Computed values

| formula | space group | case | method | remark | calculated smallest direct gap [eV] |
|---|---|---|---|---|---|
| LaCu2BiO2S2 | P4mm | - | LC-ωPBE | - | 6.123 |
| orthorhombic Si2Ge3C | Imm2 | +0.5% biaxial strain in the (001) plane | HSE06 hybrid DFT | doubtful | 0.628 |
| BiAlTe3 | P21/m | on the lattice of BiSbTe3 | HSE06 hybrid DFT | - | 0.942 |
| trigonal GaAlN2 | P3m1 | +2.4% biaxial strain in the (10-10) plane, other dimensions held | LC-ωPBE | - | 9.085 |
| tetragonal K2AgOI | P4/mmm | - | HSE12s | - | 3.558 |
| wurtsalt ZnZrN2 | P3m1 | - | GLLB-SC | - | 4.004 |
| argyrodite Li6PO5Cl | - | - | r2SCAN meta-GGA | - | 6.410 |
| BeHF | I212121 | -2% biaxial strain in the (100) plane | r2SCANh | - | 7.935 |
| Ca2PtSe | R-3m | on the lattice of Ba2PtSe | WC | - | 0.887 |
| rhombohedral SrAuH3 | R3m | - | SG4 | - | 2.205 |
| trigonal Rb2KCl3 | P-3m1 | - | HLE16 | - | 7.194 |
| rhombohedral CsScS2 | R-3m | - | HSE06 hybrid DFT | - | 3.464 |